DFT results

Task: estimate the transition-state theory on optB88-vdW//r2SCAN+rVV10 (no better than guessing on published processes) result for the initial uptake of (cyclopentadienyl)tris(dimethylamido)hafnium after the inhibitor benzaldehyde (100 Pa; a layer with a one-molecule gap in each cell wherever it stays) on clean Ru(0001) vs. amorphous HfO₂ with 6.7 OH/nm² (precursor at 10 Pa) (remark: r2SCAN+rVV10 missed its lab check on sticking probabilities; first steps on ideal surfaces, not a film's selectivity; one patch of a glass that a learned potential made; this approach missed its lab check on selectivity; uptake on Ru(0001) may be too high).
Answer: log10 of the relative uptake rate on Ru(0001) versus HfO₂ at 150 °C -4.3, log10 of the relative uptake rate on Ru(0001) versus HfO₂ at 250 °C -5.6 and log10 of the relative uptake rate on Ru(0001) versus HfO₂ at 350 °C -6.4